{"formula": "monoclinic Cs2HfI4Cl2", "sg": "C2/m", "xc": "r2SCAN+rVV10", "heat of formation [eV per atom]": -1.8}
{"formula": "tetragonal InAl4N5", "sg": "I-4", "xc": "r2SCAN", "heat of formation [eV per atom]": -1.3}
{"formula": "Hf2TaAlC2", "sg": "P63/mmc", "xc": "r2SCAN", "density [g/cm^3]": 11.22, "energy above the convex hull of competing phases [meV atom⁻¹]": 39, "cohesive energy [eV per atom]": 7.41, "D(EF) [per eV per atom]": 0.33}
{"formula": "K2AgSb", "sg": "Cmcm", "xc": "HSE06", "calculated bandgap [eV]": 1.7}
{"formula": "Hg8GaGe2AsTe16", "sg": "P-4", "xc": "r2SCAN+rVV10", "calculated bandgap [eV]": 0.0}
{"formula": "tetragonal Be8PbGe7P16", "sg": "P-4", "xc": "r2SCAN", "heat of formation [eV per atom]": -0.3}
{"formula": "CsGa(SeO4)2", "sg": "C2/m", "xc": "G0W0@r2SCAN", "calculated fundamental band gap from G₀W₀ [eV]": 6.47}
{"formula": "Sr4Sb2O", "sg": "I-42d", "xc": "r2SCAN", "heat of formation [eV per atom]": -1.6}
{"formula": "(010) monoclinic W2Re3O2N8H5 surface", "sg": "Cm", "xc": "r2SCAN+rVV10", "IP [eV]": 4.4}
{"formula": "Zr4V4Ge3Si", "sg": "Cmcm", "xc": "r2SCAN", "incompressibility [GPa]": 135}
{"formula": "WAlSi", "sg": "Fdd2", "case": "(110) surface", "xc": "r2SCAN", "specific surface energy [J m-2]": 2.3}
{"formula": "tetragonal VW4Ge2Si", "sg": "I4/mcm", "xc": "r2SCAN", "rigidity modulus [GPa]": 129, "Young's modulus [GPa]": 333}
{"formula": "SrGa12O19 magnetoplumbite", "xc": "HSE06", "heat of formation [eV per atom]": -2.0}
{"formula": "hexagonal Ti4WC5", "sg": "P63/mmc", "xc": "r2SCAN", "rigidity modulus [GPa]": 212, "Young's modulus [GPa]": 510}
{"formula": "orthorhombic LaTi3TaN5", "sg": "Pmmn", "xc": "PBEsol", "calculated bandgap [eV]": 0.0}
{"formula": "triclinic Ba2Sr2Ni8V7SiO32", "sg": "P1", "xc": "r2SCAN+U", "calculated lowest direct bandgap [eV]": 0.33, "calculated band gap with SOC [eV]": 0.28}
{"formula": "orthorhombic Ra2PO2N2H", "sg": "P212121", "xc": "r2SCAN+D4", "average volume per atom [Å3/atom]": 15}
{"formula": "(11-2) triclinic Mg8Zn3GaSe12 surface", "sg": "P1", "xc": "r2SCAN", "specific surface energy [J m-2]": 0.5}
{"formula": "triclinic Cu3ZnGa2Si5AsP12", "sg": "P1", "xc": "r2SCAN", "electronic dielectric permittivity εel (r2SCAN meta-GGA)": 12.47}
{"formula": "triclinic NaLiS3", "sg": "P-1", "xc": "r2SCAN", "heat of formation [eV per atom]": -0.8}
{"formula": "hexagonal Li2BaPt3", "sg": "P6/mmm", "xc": "r2SCAN", "rigidity modulus [GPa]": 42, "Young's modulus [GPa]": 109}
{"formula": "rhombohedral TiVW2C4", "sg": "R-3m", "xc": "r2SCAN", "density [g/cm^3]": 10.64, "energy above the convex hull of competing phases [meV atom⁻¹]": 78, "cohesive energy [eV per atom]": 7.39, "D(EF) [per eV per atom]": 0.14}
{"formula": "monoclinic NaTiS4", "sg": "P21/c", "xc": "r2SCAN+rVV10", "magnetization M [Bohr magnetons per atom]": 0.0}
{"formula": "Ti2MoN3", "sg": "R-3m", "xc": "r2SCAN", "calculated bandgap [eV]": 0.0}